DFT results

| crystal | space group | case | measured | method | result |
|---|---|---|---|---|---|
| monoclinic GeC3O8 | C2, #5 | - | - | MACE-MPA-0 (machine-learned potential) | volume 9.4 A^3/atom |
| cubic Ni7Au | Fm-3m, #225 | in the CuNi7 lattice | - | PBEsol | DOS within ~0.2 eV of EF 1.561 states/eV per atom; spin polarization near EF -79.36 %; arithmetic mean of the Voigt and Reuss shear moduli 115.2 GPa; Hill Young's modulus EH 307.6 GPa; c11 399.4 GPa; c12 264.8 GPa |
| SbAsN2 | - | 2D sheet | - | PBE | ionization potential 4.88 eV |
| tetragonal In2AlAs3 | I-4m2, #119 | - | - | PBE | incompressibility 54 GPa |
| trigonal ordered MgS0.5Se0.5 | P3m1, #156 | under 4 GPa | - | GW (G0W0 from PBE) | calculated smallest direct gap 4.515 eV |
| AlP | P63mc | on the lattice of AlAs | unstrained AlP (F-43m): smallest direct gap = 3.62 eV | PBEsol | calculated smallest direct gap 1.964 eV |
| FeCrO4 (ferrous chromate) | - | 2D sheet, -1.5% in-plane uniaxial strain perpendicular to the shortest lattice vector | - | PBEsol | in-plane transverse strain 0.855 % |
| tetragonal Sr2PbSnO6 | P4/mmm, #123 | - | - | MACE-MPA-0 (machine-learned potential) | lowest ω_opt(Γ) (< 0 if imaginary) -79.37 cm⁻¹ |
| monoclinic ordered Sn0.5Ge0.5Si2N4 | Pm, #6 | under uniaxial strain of -3% in the [001] direction | - | GFN1-xTB (tight binding) | volume 11.5 A^3/atom |
| trigonal Ga3P2As | P3m1, #156 | - | - | GFN1-xTB (tight binding) | c44 31.20 GPa; Hill-averaged Poisson ratio 0.275; empirical-model Hv 5.215 GPa; longitudinal acoustic velocity (polycrystalline average) 5.166 km s⁻¹; polycrystalline shear wave velocity 2.879 km s⁻¹; Debye temperature (elastic) 335.7 K |
| ordered Zn0.5Hg0.5Br2 | - | 2D sheet, in-plane strain: +3.6%, biaxial | - | PET-MAD-S 1.6 (machine-learned potential) | energy relative to the unstrained structure 15.47 meV atom⁻¹; mean in-plane 2D stress (positive = tensile) 1.444 N/m |
| hexagonal chromium disilicide | - | - | band gap = 0.3 eV (approximate) | GW (G0W0 from PBE) | calculated VBM–CBM gap 0.46 eV |
| TaP | P-6m2 | - | - | PET-OMat-S (machine-learned potential) | formation energy -0.92 eV per atom |
| SnC3 | P-4m2 | - | - | rev-vdW-DF2 | formation energy 1.55 eV per atom |
| CuGaO2 | Cmc21 | +1% biaxial strain in the (001) plane | - | rev-vdW-DF2 | energy relative to the unstrained structure 1.350 meV atom⁻¹; ⟨σ∥⟩ (tension positive) 1.988 GPa |
| Mg2SnSiN4 | I-4 | - | - | PBE | volume 12.5 A^3/atom |